Computed values

## first intermediate (IM1) of the aqueous TaO(OH)2-OTaO(OH)2 + HF reaction (Ta–O cleavage, Ta2O5 cluster model), 6 further explicit waters, etchant at 1 mol/L, a path on which the metal first binds the new group; at this point: with the bond whole and a new group other than water on the metal
B3LYP-D4/C-PCM results
interatomic distance r(Ta-O) for the bond to the departing group: 1.906 Å
interatomic distance between Ta and F in the new bond: 1.971 Å
new bond–leaving group bond angle: 163 deg